DFT results

crystal  case  method  remark  Bader charge of the Y atom (in the top atomic layer (a covered site)) [e]  Bader charge of the Y atom (in the top atomic layer (a threefold site)) [e]  Bader charge of the Y atom (in the third atomic layer) [e]  Bader charge of the Y atom (in the fifth atomic layer) [e]
H-covered AlN(0001)  neutral Y atom on Al's site, H on three top atoms in four, 1.00 nm² cell  r2SCAN+rVV10  includes a rearrangement of the surface; charges from the smooth valence density  2.10  2.12  1.97  1.97